Computed values

r2SCAN gives a Si dangling bond (backed by three O) with added NH2 near the interface of SiO2 on Si0.75Ge0.25(001) strained to Si (within non-crystalline SiO2, 3.6 Å from interface no. 2) (remark: one site in one model; the site was built around H, so may be tight; a lower structure may be missing; not checked against measurements) a ΔE of passivation with N2 and H2 molecular references at EF = E_midgap(Si0.75Ge0.25), negative = exothermic of -3.46 eV and a passivation ΔE (exothermic negative) for reaction with NH3 giving off 1/2 H2, Fermi level at gap center of Si0.75Ge0.25 of -2.47 eV.
HSE06 predicts that an O vacancy plus added NH near the interface between amorphous Al2O3 and the amorphous InGaZnO4 beneath it (within non-crystalline InGaZnO4, 0.2 Å from interface no. 1) (remark: one site in one model; a lower structure may be missing; the passivant doesn't stay bonded at the defect; includes a wider rearrangement of the stack; an unsure charge correction; not checked against measurements) has a passivation reaction energy (exothermic negative), chemical potentials from N2 and H2 molecules, Fermi level at midgap of amorphous InGaZnO4 of -0.43 eV and a passivation reaction energy (negative if exothermic) from NH3, releasing H2, Fermi level at mid-gap of amorphous InGaZnO4 of 0.68 eV.